Calculated properties

Crystal; Case; Functional; Remark; ⁶⁹Ga isotropic hyperfine coupling constant [MHz]; Principal hyperfine parameter Aii(⁶⁹Ga), smallest by absolute value [MHz]; Intermediate-magnitude principal component of the gallium-69 hyperfine interaction [MHz]; Principal ⁶⁹Ga hyperfine coupling constant of largest magnitude [MHz]
Ga₂O₃ (amorphous); "Ga atom (neighbours O at 1.79, 1.84, 1.87 and 1.87 Å; nearest metal Ga at 2.75 Å; 2.57 Å from the defect) at interstitial H (charge 0; as unbonded H; nearest metals Ga at 2.6 Å, Ga at 2.9 Å, Ga at 2.9 Å, Ga at 2.9 Å and Ga at 3.0 Å)"; HSE06 on r²SCAN geometries; "a learned potential made the glass; the structure isn't a minimum in HSE06; this method's Ga and In couplings were 30 to 70% too small in two measured radicals; the isotropic part lacks core polarization; this form is never the stable one in HSE06"; -38.6; -36.3; -39.4; -40.2
amorphous InGaZnO4 of low density (5.53 g/cm³); "Ga atom (neighbours O at 1.84, 1.86, 1.88 and 1.88 Å; nearest metal In at 3.06 Å; 2.42 Å from the defect) at an O vacancy holding two H (charge +1; as two H on metals; the missing O was bonded to 2 In, 1 Ga and 1 Zn; nearest metals Ga at 1.7 Å, Zn at 2.0 Å, In at 2.6 Å, In at 2.9 Å and Ga at 3.1 Å)"; HSE06 on r²SCAN geometries; "a learned potential made the glass; the structure isn't a minimum in HSE06; this method's Ga and In couplings were 30 to 70% too small in two measured radicals; the isotropic part lacks core polarization; this form is never the stable one in HSE06"; -53.2; -51.3; -53.3; -55.1